Simulation summary

AgUSe3 in R-3 by HSE06 → theoretical band gap 1.4 eV